Computed values

Sr$_{4}$CeHfO$_{8}$ [P2/m, no. 10] by r2SCAN meta-GGA -> energy separation between the two highest valence bands 0.09 eV
Ra$_{2}$PbTeO$_{6}$ [Fm-3m, no. 225] by r2SCAN meta-GGA -> energy separation between the two highest valence bands 0.97 eV
Na$_{2}$SrCdAs$_{2}$ [Pmc2$_{1}$, no. 26] by r²SCAN+rVV10 -> energy separation between the two highest valence bands 0.05 eV
Ag2CdGeS4 [I-42m] by r2SCAN meta-GGA -> energy separation between the two highest valence bands 0.00 eV
FrYS$_{2}$ [P6$_{3}$/mmc, no. 194] by r²SCAN+rVV10 -> energy separation between the two highest valence bands 0.00 eV
BaSrMgAsP [Cmc2$_{1}$, no. 36] by r²SCAN+rVV10 -> energy separation between the two highest valence bands 0.03 eV
C$_{3}$H$_{4}$N$_{6}$O$_{4}$ [Pna2$_{1}$, no. 33] by r²SCAN+rVV10 -> energy separation between the two highest valence bands 0.00 eV
KInAl2Cl8 [R-3] by r²SCAN+rVV10 -> energy separation between the two highest valence bands 0.77 eV